With binary-encounter-Bethe (BEB) theory on G0W0 levels//ωB97X-D3(BJ), we obtain for gaseous Sn(tBu)(NMe2)3 (name: (tert-butyl)tris(dimethylamido)tin) (remark: this method missed its lab check) a maximum of the total ionization cross section σ$_{ion}$(E) for electron collisions of 42.7 Å².